compound	space group	case	method	remark	result	experiment
Pd6Ca2As3	P31m, #157	neutral antisite Ca on the Pd sublattice (10-fold site), 33 atoms per supercell, pure elements as reference	GGA-PBEsol	-	formation energy -0.01 eV	-
Sn3Se2S2	P-1, #2	-	GGA-PBEsol	-	lattice parameter a 3.896 Å; cell length b 6.742 Å; unit-cell parameter c 7.779 Å; density 5.261 g/cc; mean NN distance 2.718 Å; mean Se–neighbor distance (5 nearest neighbors) 2.919 Å	-
Mn5Li7O12	P2/m, #10	Fe substitutional on Mn (site 1 of 3), sublattice concentration 1/10	r²SCAN	doubtful: the cell isn't fully relaxed	near-Fermi-level density of states (DOS, window half-width ≈ 0.4 eV) 0.233 states/eV per atom; spin polarization around the Fermi energy -21.57 %; total magnetization of the cell 31.26 μB; maximum site-projected spin moment 3.693 μB	-
TaGeTe4	Cmc21	sheet, 1 layer	r²SCAN+D3(BJ)	-	mean NN distance 2.752 Å; z_max − z_min of the atomic positions 7.240 Å; lattice parameter a 3.829 Å; cell length b 10.85 Å	-
W2N3	-	free-standing 2D crystal	r²SCAN	-	WF 7.14 eV	-
W3TiN4	Imm2, #44	(100) surface plane, thickness t = 4.3 Å	GGA-PBEsol	-	E_surf 2.90 J m⁻²	-
L12 PtFe3	Pm-3m, #221	-	GGA-PBEsol	-	near-Fermi-level density of states (DOS, window half-width ≈ 0.4 eV) 1.250 states/eV per atom; spin polarization around the Fermi energy -26.87 %; maximum site-projected spin moment 2.573 μB; magneto-crystalline anisotropy energy per atom (positive values indicate an easy axis) 0.000 meV per atom; magnetocrystalline anisotropy energy per unit volume (positive values favor an easy axis) 0.000 MJ/m³; local orbital moment on the most magnetic species 0.082 μB	ordered moment = 2.7 μB (ordered fcc, for Fe)
ordered Sn0.6Ge0.4SSe	Cm, #8	-	r²SCAN+D3(BJ)	-	direction-averaged hole mass mh (harmonic mean) 0.546 mₑ	-
Mo2Ti	P-3m1, #164	-	PET-MAD-S 1.6 (machine-learned potential)	-	Voigt–Reuss–Hill shear modulus 70.87 GPa; Hill-averaged Young's modulus 187.6 GPa; single-crystal elastic constant C11 260.3 GPa; single-crystal elastic constant C12 123.8 GPa; single-crystal elastic constant C13 142.1 GPa; single-crystal elastic constant C33 262.5 GPa	-
Sr2AlNbO6	Fm-3m	Ge substituting for Al, 1 in 4	optB88-vdW	doubtful	total magnetization of the cell 0.331 μB; maximum site-projected spin moment 0.132 μB	-
WO3	Pbcn, #60	Ru substitutional on W, sublattice concentration 1/8	r²SCAN	doubtful	ΔE_sub 6.74 eV	-
ZrSnBr6	R-3, #148	(11-20) surface plane, thickness t = 10.2 Å	HSE06	-	IP 7.25 eV	-
Sr2TaNbO6	P4/mmm	neutral Ta interstitial, 30-atom cell	HSE12s	-	near-Fermi-level density of states (DOS, window half-width ≈ 0.4 eV) 0.224 states/eV per atom	-
AlInMg3O6	R3m, #160	N substitutional on O (site 3 of 6), sublattice concentration 1/18	SCAN+rVV10	-	total magnetization of the cell 1 μB; maximum site-projected spin moment 0.555 μB	-
IrMgO4	P2_1/c, #14	-	SG4	-	near-Fermi-level density of states (DOS, window half-width ≈ 0.4 eV) 0.662 states/eV per atom	-
CaLa2Ru	C2/m	-	GGA-PBEsol	-	softest optical mode frequency at q = 0 (negative if unstable) 39.09 cm^-1	-